Calculated properties

r2SCAN meta-GGA run on C solute at the fcc Rh Σ5 (001) twist boundary, solute in interstitial positions, 2.77 per nm² of boundary area finished: smallest distance between an carbon atom and any rhodium atom = 1.99 angstrom, net atomic charge of the C solute from Bader analysis = -0.56 e, dilation normal to the GB plane relative to the clean GB = 0.12 angstrom